Simulation summary

* Cd2Ba2SeS3O16 in No. 1: r²SCAN energy of formation -1.88 eV per atom
* Ba2SiO2S2 in No. 11: r²SCAN energy of formation -2.58 eV per atom
* ZrMgO3 in No. 148: PBEsol energy of formation -3.15 eV per atom
* Mg6SeS5 in No. 6: r²SCAN energy of formation -1.62 eV per atom
* VHf3S4Se4 in No. 6: HSE06+D3(BJ) (remark: doubtful: it includes the strain energy of another functional's geometry) energy of formation -1.49 eV per atom
* CaPS3 in No. 12, sheet, number of layers: 1: rev-vdW-DF2 energy of formation -1.09 eV per atom
* Lu4SrBa2O9 in No. 146: r²SCAN energy of formation -3.54 eV per atom
* PbB2O3F2 in No. 157: r2SCAN+rVV10 energy of formation -2.66 eV per atom